{"formula": "Ca2MgRh2", "sg": "Immm, #71", "xc": "PBEsol+DMFT", "largest lasting moment of a d shell in the paramagnet [μB]": 0.047, "largest instantaneous moment of a d shell [μB]": 0.939, "mass enhancement of the quasiparticles": 1.073}
{"formula": "CoPtNi2", "sg": "I-4m2, #119", "xc": "PBEsol+DMFT", "largest lasting moment of a d shell in the paramagnet [μB]": 1.432, "largest instantaneous moment of a d shell [μB]": 1.837, "mass enhancement of the quasiparticles": 2.801}
{"formula": "Ti3MoRu3Co", "sg": "P4mm, #99", "xc": "PBEsol+DMFT", "largest lasting moment of a d shell in the paramagnet [μB]": 0.851, "largest instantaneous moment of a d shell [μB]": 1.813, "mass enhancement of the quasiparticles": 1.852}
{"formula": "Ti2Te3", "sg": "R-3", "xc": "PBEsol+DMFT", "largest lasting moment of a d shell in the paramagnet [μB]": 0.315, "largest instantaneous moment of a d shell [μB]": 1.655, "mass enhancement of the quasiparticles": 1.295}
{"formula": "CaPbCu4O6", "sg": "P2_1/m, #11", "xc": "PBEsol+DMFT", "largest lasting moment of a d shell in the paramagnet [μB]": 0.827, "largest instantaneous moment of a d shell [μB]": 0.939}
{"formula": "RuAlO3", "sg": "R-3, #148", "xc": "PBEsol+DMFT", "largest lasting moment of a d shell in the paramagnet [μB]": 0.581, "largest instantaneous moment of a d shell [μB]": 1.385, "mass enhancement of the quasiparticles": 1.818}
{"formula": "K2NiF4-type La2NiO4", "case": "+4.5% [001] uniaxial strain", "xc": "PBEsol+DMFT", "remark": "not the ground state", "largest lasting moment of a d shell in the paramagnet [μB]": 1.817, "largest instantaneous moment of a d shell [μB]": 1.874}
{"formula": "Lu2CuO4", "sg": "I4/mmm, #139", "case": "in the unit cell of La2CuO4", "xc": "PBEsol+DMFT", "largest lasting moment of a d shell in the paramagnet [μB]": 0.233, "largest instantaneous moment of a d shell [μB]": 0.787, "mass enhancement of the quasiparticles": 1.952}
{"formula": "FeCo2Pd", "sg": "P4/mmm, #123", "case": "in the unit cell of FeCo2Ni", "xc": "PBEsol+DMFT", "largest lasting moment of a d shell in the paramagnet [μB]": 1.973, "largest instantaneous moment of a d shell [μB]": 2.441}
{"formula": "Co4Ag3", "sg": "I4/mmm, #139", "case": "in the unit cell of Ir4Ag3", "xc": "PBEsol+DMFT", "largest lasting moment of a d shell in the paramagnet [μB]": 1.316, "largest instantaneous moment of a d shell [μB]": 1.776, "mass enhancement of the quasiparticles": 4.316}
{"formula": "ε-iron monosilicide", "sg": "P2_13, #198", "xc": "PBEsol+DMFT", "largest lasting moment of a d shell in the paramagnet [μB]": 0.269, "largest instantaneous moment of a d shell [μB]": 1.609}
{"formula": "Fe6Si", "sg": "R-3m, #166", "xc": "PBEsol+DMFT", "largest lasting moment of a d shell in the paramagnet [μB]": 2.050, "largest instantaneous moment of a d shell [μB]": 2.442}
{"formula": "karelianite (divanadium trioxide)", "xc": "PBEsol+DMFT", "largest lasting moment of a d shell in the paramagnet [μB]": 1.632, "largest instantaneous moment of a d shell [μB]": 2.064, "mass enhancement of the quasiparticles": 4.884}
{"formula": "VPd3", "sg": "P63/mmc", "case": "+1.5% biaxial strain in the (0001) plane, other dimensions held", "xc": "PBEsol+DMFT", "largest lasting moment of a d shell in the paramagnet [μB]": 1.466, "largest instantaneous moment of a d shell [μB]": 2.345, "mass enhancement of the quasiparticles": 2.299}
{"formula": "MnCo4In3", "sg": "R-3m", "case": "+1.5% biaxial strain in the (0001) plane", "xc": "PBEsol+DMFT", "largest lasting moment of a d shell in the paramagnet [μB]": 3.636, "largest instantaneous moment of a d shell [μB]": 3.778}
{"formula": "CoPd4In", "sg": "Cmmm, #65", "xc": "PBEsol+DMFT", "largest lasting moment of a d shell in the paramagnet [μB]": 1.905, "largest instantaneous moment of a d shell [μB]": 1.987}
{"formula": "VP4", "sg": "C2/c", "case": "+1% biaxial strain in the (100) plane", "xc": "PBEsol+DMFT", "largest lasting moment of a d shell in the paramagnet [μB]": 0.696, "largest instantaneous moment of a d shell [μB]": 1.991, "mass enhancement of the quasiparticles": 1.722}
{"formula": "Y2TiNiSi2", "sg": "P-4m2, #115", "xc": "PBEsol+DMFT", "largest lasting moment of a d shell in the paramagnet [μB]": 0.238, "largest instantaneous moment of a d shell [μB]": 1.639, "mass enhancement of the quasiparticles": 1.106}
{"formula": "ZnMn2CrO6", "sg": "R3, #146", "xc": "PBEsol+DMFT", "largest lasting moment of a d shell in the paramagnet [μB]": 3.751, "largest instantaneous moment of a d shell [μB]": 3.857}
{"formula": "CoAu5In2Bi2", "sg": "P3m1, #156", "case": "pressure: 2 GPa", "xc": "PBEsol+DMFT", "largest lasting moment of a d shell in the paramagnet [μB]": 0.386, "largest instantaneous moment of a d shell [μB]": 1.440, "mass enhancement of the quasiparticles": 1.320}
{"formula": "Fe4Ir8In3Ga", "sg": "Pm-3m, #221", "xc": "PBEsol+DMFT", "largest lasting moment of a d shell in the paramagnet [μB]": 2.989, "largest instantaneous moment of a d shell [μB]": 3.105}
{"formula": "BaRh3Sn2", "sg": "P6/mmm, #191", "case": "(11-20) biaxial strain, ε = -1%", "xc": "PBEsol+DMFT", "largest lasting moment of a d shell in the paramagnet [μB]": 0.044, "largest instantaneous moment of a d shell [μB]": 1.093, "mass enhancement of the quasiparticles": 1.093}
{"formula": "VCoGe2", "sg": "P4/nmm, #129", "xc": "PBEsol+DMFT", "largest lasting moment of a d shell in the paramagnet [μB]": 0.433, "largest instantaneous moment of a d shell [μB]": 1.945, "mass enhancement of the quasiparticles": 1.438}
{"formula": "1T-TiTe2", "sg": "P-3m1", "xc": "PBEsol+DMFT", "largest lasting moment of a d shell in the paramagnet [μB]": 0.114, "largest instantaneous moment of a d shell [μB]": 1.546, "mass enhancement of the quasiparticles": 1.151}
{"formula": "TiMnIr", "sg": "Imma, #74", "xc": "PBEsol+DMFT", "largest lasting moment of a d shell in the paramagnet [μB]": 1.297, "largest instantaneous moment of a d shell [μB]": 2.373, "mass enhancement of the quasiparticles": 1.973}
{"formula": "Zr3Cr2C2N3", "sg": "I4mm, #107", "xc": "PBEsol+DMFT", "largest lasting moment of a d shell in the paramagnet [μB]": 3.099, "largest instantaneous moment of a d shell [μB]": 3.305}
{"formula": "Cr2FeNi3", "sg": "P4/mmm, #123", "xc": "PBEsol+DMFT", "largest lasting moment of a d shell in the paramagnet [μB]": 1.988, "largest instantaneous moment of a d shell [μB]": 2.447}
{"formula": "GdCoPb5", "sg": "P4/mmm", "case": "+2% biaxial strain in the (001) plane, other dimensions held", "xc": "PBEsol+DMFT", "largest lasting moment of a d shell in the paramagnet [μB]": 0.522, "largest instantaneous moment of a d shell [μB]": 1.512, "mass enhancement of the quasiparticles": 1.496}
{"formula": "PdAgCuS4", "sg": "Imma, #74", "case": "pressure: 6 GPa", "xc": "PBEsol+DMFT", "largest lasting moment of a d shell in the paramagnet [μB]": 0.042, "largest instantaneous moment of a d shell [μB]": 1.004, "mass enhancement of the quasiparticles": 1.024}
{"formula": "C18H16Cl2N4Pd", "sg": "P-1", "xc": "PBEsol+DMFT", "largest lasting moment of a d shell in the paramagnet [μB]": 0.000, "largest instantaneous moment of a d shell [μB]": 0.822}
{"formula": "Fe2Al", "sg": "P-3m1, #164", "xc": "PBEsol+DMFT", "largest lasting moment of a d shell in the paramagnet [μB]": 1.704, "largest instantaneous moment of a d shell [μB]": 2.272}
{"formula": "SrRuO3", "sg": "I4/mcm", "case": "at 1.5 GPa", "xc": "PBEsol+DMFT", "largest lasting moment of a d shell in the paramagnet [μB]": 1.181, "largest instantaneous moment of a d shell [μB]": 1.838, "mass enhancement of the quasiparticles": 2.529}